{"compound": "Ti₂Ta₂NbC₅", "space_group": "R3m", "method": "r2SCAN", "L*": 66, "CIELAB a* (+ red, − green)": 4, "color parameter b*": -3, "chroma (C*ab)": 5}
{"compound": "Y₂HfZn₆", "space_group": "P6/mmm", "method": "r2SCAN", "L*": 76, "CIELAB a* (+ red, − green)": 2, "color parameter b*": 15, "chroma (C*ab)": 15}
{"compound": "MoCo₈", "space_group": "I4/mmm", "method": "r2SCAN", "L*": 83, "CIELAB a* (+ red, − green)": 1, "color parameter b*": 1, "chroma (C*ab)": 2}
{"compound": "NbMnB₄", "space_group": "P6/mmm", "method": "r2SCAN", "L*": 78, "CIELAB a* (+ red, − green)": 1, "color parameter b*": 6, "chroma (C*ab)": 6}
{"compound": "ScNi₄Ga₈", "space_group": "I4/mmm", "method": "r2SCAN", "L*": 78, "CIELAB a* (+ red, − green)": -3, "color parameter b*": 1, "chroma (C*ab)": 3}
{"compound": "Y3ZrPd12", "space_group": "P4/mmm", "method": "r2SCAN", "L*": 79, "CIELAB a* (+ red, − green)": 0.00, "color parameter b*": -3, "chroma (C*ab)": 3}
{"compound": "V₆GeAs", "space_group": "Pm-3", "method": "r2SCAN", "L*": 82, "CIELAB a* (+ red, − green)": 1, "color parameter b*": 1, "chroma (C*ab)": 1}
{"compound": "Mg₃Rh₂Pd", "space_group": "Cmmm", "method": "r2SCAN", "L*": 82, "CIELAB a* (+ red, − green)": -1, "color parameter b*": 5, "chroma (C*ab)": 5}